First-principles data

GW (G₀W₀@PBE) run on YScGaN3 [P3m1], biaxially strained by -3.6% in the (0001) plane, cell otherwise fixed finished: computed VBM–CBM gap = 1.3 eV
optB88-vdW run on WMo3Te8 [Pmm2], +2% uniaxial strain along [001], other dimensions held finished: computed VBM–CBM gap = 0.7 eV